{"compound": "a-In–Ga–Zn–O with cation ratio In:Ga:Zn = 2:1:3", "system": "O atom (neighbours Zn at 1.95 Å (which has 4 O), Zn at 2.01 Å (4 O), Zn at 2.08 Å (4 O), Ga at 2.10 Å (4 O); 2.51 Å from the defect) at an O vacancy (charge +1; the missing O was bonded to 2 In, 1 Ga and 1 Zn; nearest metals Ga at 1.8 Å, In at 2.3 Å, In at 2.4 Å, Zn at 2.5 Å and Ga at 3.2 Å)", "method": "r²SCAN", "remark": "not checked against measurements; a learned potential made the glass; it may ionize in a larger cell; this form is never the stable one in HSE06", "isotropic ¹⁷O hyperfine coupling [MHz]": -55.1, "principal ¹⁷O hyperfine value (smallest in size) [MHz]": -49.1, "principal ¹⁷O hyperfine value (middle in size) [MHz]": -49.5, "principal ¹⁷O hyperfine value (largest in size) [MHz]": -66.8}
{"compound": "reaction SiOCH(CH3)2* → CH3CH(CH3)O* + Si* on Si-terminated C54-TiSi2(111)", "method": "rev-vdW-DF2", "remark": "this method missed its lab check", "activation barrier from the adsorbed reactant [eV]": 0.86}
{"compound": "Te-substituted anatase TiO₂ (3 Te on Ti sites per 8 formula units)", "system": "stress-free P1 structure, one SQS configuration, indexed on the ideal anatase cell with a ≤ b, 0 K single-domain value at constant strain", "method": "PBEsol", "remark": "the same calculation in r2SCAN+rVV10 missed its lab check; the anatase cell is partly reconstructed; the cell is polar, so this may be a frozen ferroelectric's response", "mean static permittivity": 34.6, "static permittivity along a": 23.3, "static permittivity along b": 32.3, "static permittivity along c": 48.1}
{"compound": "an adatom of O on free-standing monolayer h-BN", "method": "r²SCAN+rVV10 + SOC", "remark": "the conduction band edge is a weakly bound state; such values missed their lab check", "transition level below conduction band (+1/0) [eV]": 7.01, "transition level below conduction band (0/-1) [eV]": 2.63, "transition level below conduction band (-1/-2) [eV]": -0.55}
{"compound": "pyrite-type gold diantimonide", "system": "r2SCAN-relaxed structure", "method": "r²SCAN + SOC", "product ρλ of resistivity and mean free path (constant mean free path) [×10⁻¹⁶ Ω m²]": 17.5}
{"compound": "diffusion of the Mo self-interstitial along the coincidence interface of tetragonal MoSi2(110) with TiN(001)", "system": "periodic interface cell with 6:12 surface cells, 1.7° between the lattices, TiN strain 2.7% × -3.8%", "method": "RPBE", "remark": "the same calculation in r2SCAN missed its lab check; an idealized interface; the defect's lowest form includes an antisite, and might come apart", "segregation energy from the same defect in bulk MoSi2 (negative if bound) [eV]": -6.35}
{"compound": "a-In–Ga–Zn–O with cation ratio In:Ga:Zn = 4:1:1", "system": "Zn atom (neighbours O at 1.89, 1.99 and 2.11 Å; H at 1.66 Å; nearest metal Ga at 2.74 Å; 1.66 Å from the defect) at interstitial H (charge -1; as H on metal; nearest metals Zn at 1.7 Å, In at 2.1 Å, Ga at 2.2 Å, In at 3.2 Å and In at 3.7 Å)", "method": "r²SCAN ΔSCF", "remark": "not checked against measurements; a learned potential made the glass; usually not the lowest form at this charge; includes a lasting rearrangement of the glass; without the cell's charged background, about 0.2 eV higher per unit of positive charge", "core-level Zn 2p binding-energy shift (relative to its element's mean in the defect-free film) [eV]": 0.13}
{"compound": "unsupported (110) nanosheet comprising 8 cationic layers of m-HfO₂ (P21/c)", "system": "1 O per face in a 38 Å² surface unit cell, each replaced with 2 Cl", "method": "r²SCAN+rVV10", "remark": "not checked against measurements", "mean bond length of Cl bound to 1 cation (at the surface) [Å]": 2.36, "mean Bader charge of Cl bound to 1 cation (at the surface) [e]": -0.65, "mean bond length of Cl bound to 2 cations (at the surface) [Å]": 2.60, "mean Bader charge of Cl bound to 2 cations (at the surface) [e]": -0.68, "mean bond length of O bound to 3 cations (at the surface) [Å]": 2.08, "mean Bader charge of O bound to 3 cations (at the surface) [e]": -1.28}
{"compound": "Si(CH3)2(N(C(CH3)(NCH(CH3)2))(CH(CH3)2)) adsorbed on Cu(111)", "method": "rev-vdW-DF2", "remark": "this method missed its lab check", "formation energy (against CH4(g), NH3(g), SiH4(g) and H2(g)) [eV]": 5.83}
{"compound": "gaseous RhOBr2", "system": "name: dibromooxorhodium", "method": "r²SCAN-D4//ωB97X-D3(BJ)", "electronic energy of the quartet relative to the doublet [eV]": 0.45}
{"compound": "N_O in amorphous In-Ga-Zn-O (In:Ga:Zn = 1:2:1)", "system": "O site, first coordination shell in the undefected structure: 2 Ga (1.82, 1.90 Å) + 1 In (2.20 Å)", "method": "HSE06 (relaxed in HSE06)", "remark": "a learned potential made the glass; not checked against measurements, and a related check on crystals missed; one site in one model", "transition level below conduction band (+1/0) [eV]": 0.99, "transition level below conduction band (0/-1) [eV]": 1.10, "transition level above valence band (+1/-1) [eV]": 1.77, "transition level above valence band (+1/0) [eV]": 1.83, "transition level above valence band (0/-1) [eV]": 1.72}
{"compound": "adlayer of atomic P on Ni-terminated δ-Ni₂Si(100) (axes b < a < c)", "system": "simulation cell of 1.05 nm² in the surface plane", "method": "optB88-vdW//rev-vdW-DF2", "remark": "not checked against measurements; at best metastable in rev-vdW-DF2", "mean formation energy per adsorbate (17.2 per nm², against PH3(g) and H2(g)) [eV]": -0.35}
{"compound": "wurtzite gallium(III) nitride", "space_group": "P6₃mc", "system": "nitrogen-on-gallium antisite, charge +3, spin 1/2, about Cs symmetry, nucleus: Ga with 4 N at 1.93 to 1.97 Å, 4.96 Å from the atom with the most spin", "method": "DD-PBE0 on HSE06 geometries", "quadrupole coupling eQVzz/h of ⁶⁹Ga [MHz]": 12.1, "net spin on the atom (in its Voronoi cell) [electrons]": 0.000}
{"compound": "BF₃ on the bare RuAl(110) surface", "system": "molecularly adsorbed at 1.00 per nm²", "method": "r²SCAN+rVV10", "remark": "this method missed its lab check", "adsorption energy (negative if bound) [eV]": -0.41}
{"compound": "ligand-exchange equilibrium [NbO(OH)₃(H₂O)₂] + H₂O₂ ⇌ [NbO(O₂)(OH)(H₂O)₃] + H₂O in water", "system": "ligand, in any protonation state: peroxide", "method": "PBE0-D3(BJ)/SMD//B3LYP-D4 with 12 explicit outer waters", "remark": "not checked against measurements, and ωB97M-V/SMD's mean absolute error on binding constants is 1.8 log units", "log10 of the equilibrium constant at 25 °C": 7.6}
{"compound": "gas-phase ion-pair formation e⁻ + AlH(nBu) → AlH⁻ + nBu⁺ (rearranged) + e⁻", "method": "PBE0-D3(BJ)//ωB97X-D3(BJ)", "remark": "not checked against measurements", "thermochemical threshold energy at 0 K [eV]": 8.60}
{"compound": "gaseous SO2H2", "system": "name: dihydridodioxosulfur", "method": "ωB97X-D3(BJ)", "Hirshfeld charge on the S atom [e]": 0.48, "Hirshfeld charge on each O atom [e]": -0.32, "Hirshfeld charge on each H atom [e]": 0.08}
{"compound": "F adatom overlayer on Mo(111)", "system": "simulation cell of 1.2 nm² in the surface plane", "method": "RPBE//rev-vdW-DF2", "mean formation energy per adsorbate (0.8 per nm², against F2(g)) [eV]": -4.04, "mean formation energy per adsorbate (2.5 per nm², against F2(g)) [eV]": -3.95, "mean formation energy per adsorbate (5.8 per nm², against F2(g)) [eV]": -4.00, "mean formation energy per adsorbate (8.3 per nm², against F2(g)) [eV]": -3.90, "mean formation energy per adsorbate (11.6 per nm², against F2(g)) [eV]": -3.57, "mean formation energy per adsorbate (14.1 per nm², against F2(g)) [eV]": -3.35}
{"compound": "gaseous ZnMe", "system": "name: methylzinc", "method": "ωB97M-V//ωB97X-D3(BJ)", "remark": "not checked against measurements", "vertical ionization energy [eV]": 7.30, "adiabatic ionization energy [eV]": 7.25, "vertical electron affinity [eV]": 0.73, "adiabatic electron affinity [eV]": 0.81, "anion vertical detachment energy [eV]": 0.85}
{"compound": "gas-phase reaction Pt(CH3)2(CO)2 → Pt(CH3)2(CO) + CO", "method": "a collision-limit estimate on CCSD(T)//PBE0-D3(BJ) with Lindemann falloff", "remark": "not checked against measurements", "log10 of an upper bound on the rate constant in s⁻¹ (300 °C, in 100 Pa of N2)": 4.2}
{"compound": "Sc in place of Hf at the 180° domain wall on (100) in polar orthorhombic (Pca21) HfO2", "system": "with the tetragonal pattern kept and the polar layers in register, charge -1, defect at (0, 0, 0) of the non-polar parent's cell, one defect per 51 Å² of wall, wall moving with oxygen staying in its cation tetrahedron", "method": "PBEsol on r²SCAN+rVV10 geometries", "remark": "not checked against measurements; the fixed cell favours places midway through a step; depends on the cell's width; uncorrected for its images' field, which can attract the wall", "barrier for the wall to step through the defect (easier direction) [eV]": 0.321, "barrier for the wall to step through the defect (harder direction) [eV]": 0.324, "highest overall climb for the wall to pass the defect (easier direction) [eV]": 0.341, "highest overall climb for the wall to pass the defect (harder direction) [eV]": 0.342}
{"compound": "cleavage of the V–O bond by aqueous HF₂⁻ in the VO(OH)₂-OVO(OH)₂ cluster model of V₂O₅", "system": "3 additional explicit water molecules, 1 M etchant, pathway in which the metal first binds the incoming group", "method": "LC-ωPBE-D3(BJ)/SMD//B3LYP-D4", "remark": "this method missed its lab check; includes the metal's uptake of water; the metal may hold too few waters; forms with a further bridge, which can be much lower, were left out", "Gibbs energy of the reactant complex relative to the separated reactants (25 °C) [kJ/mol]": 16.6, "Gibbs energy of the first transition state relative to the separated reactants (V-F forms and H transfer, 25 °C) [kJ/mol]": 47.8, "Gibbs energy of the first intermediate relative to the separated reactants (with the bond whole and a new group other than water on the metal, 25 °C) [kJ/mol]": -1.4, "Gibbs energy of the second transition state relative to the separated reactants (V-F forms and H transfer, 25 °C) [kJ/mol]": 19.1, "Gibbs energy of the second intermediate relative to the separated reactants (with the bond whole and a new group other than water on the metal, 25 °C) [kJ/mol]": 15.8, "Gibbs energy of the third transition state relative to the separated reactants (V-O breaks, 25 °C) [kJ/mol]": 21.0}
{"compound": "Si2N2O", "space_group": "Cmc21", "system": "Ti on Si's site, charge -1, spin 1/2, about C1 symmetry, nucleus: Ti with 1 O at 1.84 Å and 3 N at 1.95 to 1.97 Å, part of the defect and with the most spin", "method": "DD-PBE0 on HSE06 geometries", "remark": "not checked against measurements", "quadrupole coupling eQVzz/h of ⁴⁷Ti [MHz]": 37.7}
{"compound": "metathesis reaction WO₂Cl₂ + Zn(C₂H₅)₂ → WO₂(C₂H₅)Cl + Zn(C₂H₅)Cl in the gas phase", "method": "ωB97X-D3(BJ)", "reaction entropy at 298 K and 1 bar [J/(mol K)]": 5.1, "zero-point contribution to the reaction enthalpy [kJ/mol]": 1.0}